compound & space group & case & measured & functional & remark & result \\
\hline
Y$_2$TiPt$_3$Al$_4$ & #115 & neutral Y$_\text{Pt}$ (5-fold site), pure-element reservoirs, 30-atom supercell & - & HSE & doubtful: it includes the strain energy of another functional's geometry & ΔE$_f$ 4.64 eV \\
hcp elemental cadmium & - & neutral H$_\text{i}$, pure-element reservoirs, 36-atom supercell & - & LDA & doubtful: it includes the strain energy of another functional's geometry & ΔE$_f$ 0.67 eV \\
GdPdAl & - & (10$\bar{1}$0)-oriented film, ~12 Å thick, outermost Gd replaced by Y & - & GGA-PBEsol & - & total magnetic moment per atom 1.59 Bohr magnetons per atom \\
CaZr$_5$N$_6$ & - & (010)-oriented film, roughly 15 Å in thickness, a {110} face of the cubic parent, outermost nitrogen substituted with arsenic & - & GGA-PBEsol & - & DOS near E$_F$ (about ±0.2 eV) 0.380 states/eV per atom \\
PbCd$_5$S$_2$Se$_4$ & #8 & - & - & r²SCAN & - & theoretical max. energy gap near E$_F$ 1.121 eV; theoretical energy separation between the highest filled and lowest empty states 1.121 eV \\
CsKC$_2$ & #62 & (010) facet, 11.7 Å thin film & - & GGA-PBEsol & - & electron affinity 0.78 eV \\
TiNbCSn & #187 & neutral Vac$_\text{Sn}$ (next to 6 Sn and 6 Ti), pure-element reservoirs, 32-atom supercell & - & r²SCAN & doubtful & ΔE$_f$ 1.69 eV \\
TaMo$_7$N$_8$ & #8 & P$_\text{N}$ (site 5 of 6), substituted fraction x = 1/16 & - & GAM & - & DOS near E$_F$ (about ±0.4 eV) 0.437 states/eV per atom \\
In2PAs & P4/mmm & Sb substituting for As, 1 in 8 & - & HSE & - & substitution energy E$_{sub}$ 0.57 eV \\
U$_2$W & #139 & - & - & r²SCAN & - & DOS near E$_F$ (about ±0.2 eV) 2.110 states/eV per atom; ⟨v$_F$⟩ 2.351 10⁵ m/s \\
TiVO$_4$ & #26 & - & - & LDA & - & volume per atom 15.2 Å3/atom \\
Ga$_2$SeS & #8 & nanosheet, 1L & - & TASK & doubtful & IP 6.20 eV \\
Ti$_2$Mo$_6$Al & #12 & (110) facet, 8.3 Å thin film & - & LDA & - & E$_{vac}$ − E$_F$ 4.34 eV \\
Ga$_4$Al$_3$P$_3$As$_4$ & #160 & - & - & GGA-PBEsol & - & elastic stiffness c13 38.17 GPa; elastic stiffness c33 153.8 GPa; elastic stiffness c44 39.44 GPa; Poisson's ratio (Hill) 0.255; Vickers hardness predicted by an empirical model 6.766 GPa \\
θ-tantalum(III) nitride & #187 & Re$_\text{Ta}$, substituted fraction x = 1/18 & - & r²SCAN & - & unit-cell edge length a 2.933 Å; lattice constant c 2.877 Å; average bond length at the dopant site (6 nearest neighbors) 2.214 Å; change in average atomic volume -0.507 % \\
beta-Sr2SiO4 & P21/c & - & formation enthalpy = -3.448 eV/atom (monoclinic) & GGA-PBEsol & - & formation enthalpy -3.11 eV atom⁻¹ \\